First-principles data

* ScTi(BO3)2 [P2_1/c], (21-1) surface plane: DFT (r2SCAN) γ_surf 0.95 J m⁻²
* Zr3NiAl2N [Fd-3m], (211) surface plane, treated as non-magnetic: DFT (r2SCAN) γ_surf 2.14 J m⁻²
* SrNi2P2 [I4/mmm], (105) surface, no spin: DFT (r2SCAN) γ_surf 0.85 J m⁻²
* La2Si2ON4 [P2_1], (201) surface plane: DFT (PBEsol) γ_surf 1.16 J m⁻²
* BaHfS3 [P6_3/mmc], (10-10) surface plane: DFT (r2SCAN) γ_surf 0.56 J m⁻²
* SrBi4Ta2O11Te [Pmc21], (100) surface: DFT (r2SCAN) (remark: may be polar) γ_surf 1.13 J m⁻²
* Sc2MoC2N [P6_3/mmc], (10-12) surface plane: DFT (r2SCAN) γ_surf 1.96 J m⁻²
* MgAgAs [F-43m], (210) surface plane: DFT (r2SCAN) (remark: perhaps lowered by a distortion) γ_surf 0.54 J m⁻²
* BaLa3LuSi3O13 [P21], (101) surface: DFT (r2SCAN) γ_surf 1.13 J m⁻²
* BaPd5Sb4 [P4/n], (111) surface: DFT (r2SCAN) γ_surf 0.59 J m⁻²
* RbAgCdTe2 [I-4m2], (116) surface plane: r2SCAN+rVV10 γ_surf 0.41 J m⁻²
* Al3BS6 [Pmn2_1], (101) surface plane: DFT (r2SCAN) γ_surf 0.39 J m⁻²
* TiBeSi [P6_3/mmc], (10-12) surface plane: DFT (r2SCAN) γ_surf 1.97 J m⁻²
* Li3CdGeP3 [Cc], (13-1) surface: DFT (r2SCAN) (remark: may be polar) γ_surf 0.65 J m⁻²
* Po2Te3 [R-3m], (01-15) surface plane: DFT (PBEsol) γ_surf 0.23 J m⁻²
* L12 Co3Pt, (211) surface plane: DFT (r2SCAN) γ_surf 2.34 J m⁻²
* spinel CaY2S4, (100) surface plane: DFT (r2SCAN) (remark: may be polar) γ_surf 0.80 J m⁻²
* Sc3ON [R-3], (01-12) surface: DFT (r2SCAN) γ_surf 1.40 J m⁻²
* Cd4Te3Se [Pmm2], (001) surface plane: r2SCAN+rVV10 γ_surf 0.47 J m⁻²
* SrBeI4 [I4_1/amd], (100) surface plane: r2SCAN+rVV10 γ_surf 0.16 J m⁻²
* DyTaN2 [P6_3/mmc], (10-10) surface plane: DFT (r2SCAN) γ_surf 2.12 J m⁻²
* CdZnAl4O8 [F-43m], (210) surface plane: DFT (r2SCAN) (remark: may be polar) γ_surf 1.77 J m⁻²
* Co6Ni9Ga [P-6m2], (10-11) surface plane: DFT (r2SCAN) γ_surf 2.27 J m⁻²
* Cs4Hg3ZnGa4Te12 [C2/c], (111) surface plane: DFT (r2SCAN) γ_surf 0.26 J m⁻²
* ZrTi2 [C2/m], (100) surface: DFT (r2SCAN) γ_surf 1.89 J m⁻²
* Ir2Pt6BeSi3 [Cmmm], (021) surface: DFT (r2SCAN) γ_surf 1.95 J m⁻²
* Pt4SeS3 [P-4m2], (114) surface: DFT (r2SCAN) γ_surf 1.04 J m⁻²
* CaMg8Ag4 [I4/mmm], (101) surface plane: DFT (r2SCAN) γ_surf 0.88 J m⁻²
* Cd2Ge2As3P [C2], (20-1) surface plane: r2SCAN+rVV10 γ_surf 0.82 J m⁻²
* MgSi2C2 [P63/mmc], (0001) surface: DFT (r2SCAN) (remark: may be polar) γ_surf 2.41 J m⁻²
* Cu4AlSi [C2/m], (11-2) surface plane: DFT (r2SCAN) γ_surf 0.91 J m⁻²
* Ba2LaAs2Cl [P-3m1], (01-12) surface plane: DFT (PBEsol) γ_surf 0.41 J m⁻²